Calculations on scission of surface-bound MoO2(CH3)Cl into surface-bound MoO2Cl and CH3 on Mo(111) with rev-vdW-DF2 yield a Mo-C distance in the transition state (breaking bond) of 2.83 Å, a magnitude of the transition state's imaginary frequency (rigid slab) of 153 cm-1, a net Bader charge on the adsorbate in the transition state of -2.24 e and a zero-point correction to the forward barrier of -0.01 eV.

Calculations on an O atom (bonded to 3 In and 1 Ga; 3.80 Å from the defect) at interstitial H (charge +1; as a hydroxyl; nearest metals Zn at 2.4 Å, Ga at 2.5 Å, Ga at 2.5 Å, In at 2.6 Å and In at 3.0 Å) in low-density amorphous structure of InGaZnO4 at 5.53 grams per cubic centimetre with HSE06 on r2SCAN geometries (remark: such values missed their lab check; a learned potential made the glass) yield a quadrupole coupling C_Q of ¹⁷O of 2.90 MHz.

Calculations on an isolated Ar⁰–Cs⁰ atom pair (lowest electronic state found, unrestricted calculation) with scalar-relativistic r2SCAN (remark: spin-contaminated, so the true ground state's may differ) yield a net number of unpaired spins (0.3 Å apart) of 3.

Calculations on an O atom (bonded to 2 In, 1 Ga and 1 Zn; 3.03 Å from the defect) at an O vacancy holding one H (charge +1; as H on metal; the missing O was bonded to 1 In, 2 Ga and 1 Zn; nearest metals Ga at 1.8 Å, Zn at 1.9 Å, In at 2.6 Å, Ga at 2.9 Å and Ga at 3.3 Å) in amorphous 1:3:6 indium-gallium-zinc oxide with LAK on r2SCAN geometries (remark: such values missed their lab check; a learned potential made the glass; includes a lasting rearrangement of the glass; the sign means little, as η is near 1) yield a quadrupole coupling C_Q of ¹⁷O of 3.98 MHz.

With r2SCAN+rVV10, we obtain for the reaction Si-N + H2O → Si-OH + H-N of one molecule with one Si-N bond in amorphous Si4O5N2 (at one 1.75 Å bond picked for a low transition state, with the attacked Si bonded to 2 O and 2 N, and the leaving N to 3 Si at angles of 115° and 129° to the bond, at the transition state) (remark: a learned potential made the glass; the attacked bond doesn't fully break) a Bader charge of the attacked Si of 3.19 e, a Bader charge of the leaving N of -2.18 e, a Bader charge of the molecule's O of -1.37 e and a Bader charge of the transferred H of 0.58 e.

Calculations on near-interface oxygen vacancy in a-SiO2/a-InGaZnO4, structural model 2 (layer: amorphous InGaZnO4, distance from interface 1: 5.2 Å, bonded atoms: 1 Ga + 1 In + 2 Zn) with hybrid DFT (HSE06) (remark: one site in one model; this method missed its lab check) yield an isotropic Ga-69 hyperfine coupling of the atom with the most spin (charge state +1) of 1059.0 MHz.

With RPBE-D3//r2SCAN+rVV10, we obtain for HfCp(NMe2)3 adsorbed on hydroxylated monoclinic ZrO2(-111), with 4.5 bridging OH per nm² (coverage 0.75 per nm², reacted: HfC11H24N3 (with H from the surface, on O)) (remark: not checked against measurements; other products may be lower) a reactive adsorption energy from the gas (negative if exothermic) of -1.92 eV.

With r2SCAN+rVV10, we obtain for the Pd(111) surface carrying 15.3 adsorbed hydrogen atoms per nm², with no termination before adsorption (surface area of 0.79 nm² per cell) (remark: from a provisional projection; its electronic state is in doubt; r2SCAN+rVV10's magnetism here may be an artefact) a mean H-Pd ICOHP (added H bonded to 3 Pd, in an fcc hollow) of -1.65 eV and a mean H-Pd bond order ICOBI (added H bonded to 3 Pd, in an fcc hollow) of 0.24.